Simulation summary

Sc2TaNbN4 (P3m1), at 7.5 GPa
functional: GGA-PBE
volume per atom: 11 A^3/atom

β-Sb2Te3 (C2/m)
functional: PBE+D3(BJ)
minimum first-shell coordination distance d_min of Sb: 2.883 Å
maximum first-shell bond length around antimony: 3.293 Å

Pb2NbSnO6 (P4/mmm, #123)
functional: GGA-PBEsol
volume per atom: 14 A^3/atom

ordered CdS0.5Se0.5 (P4/mmm, #123), +2% biaxial strain in the (001) plane
functional: GGA-PBEsol
total energy per atom referenced to zero strain: 6.471 meV per atom
mean in-plane stress (negative in compression): 2.539 GPa

In2ScAlN4 (Cm, #8), -1% uniaxial strain along [100]
functional: PET-OMat-S (machine-learned potential)
volume per atom: 14 A^3/atom

Mn2FeNi9 (P4/mmm, #123)
functional: SevenNet-0 (machine-learned potential)
remark: without LO-TO splitting
highest optical phonon frequency at Γ: 290 1/cm

ordered Mg0.5Zn0.5Te (P3m1, #156), +1% biaxial strain in the (0001) plane
functional: GGA-PBE
theoretical band-gap energy: 1.2 eV

ScGe2SbS5, sheet
functional: GGA-PBEsol
theoretical Eg (direct): 0.871 eV

WCO4 (F-43m, #216), at 1.5 GPa
functional: GGA-PBEsol
electronic density of states near the Fermi level (within about 0.2 eV): 0.600 states/eV per atom

PbGeO2 (Cmc2_1, #36)
functional: GW (G0W0@PBE)
theoretical band-gap energy: 1.9 eV

Al4TeSe2S (P3m1, #156), -0.75% biaxial strain in the (0001) plane
functional: PBE+D2
theoretical band-gap energy: 0.6 eV

PbSiSe3 (R3m)
functional: r²SCAN
remark: doubtful: it includes the strain energy of another functional's geometry
enthalpy of formation: -0.3 eV per atom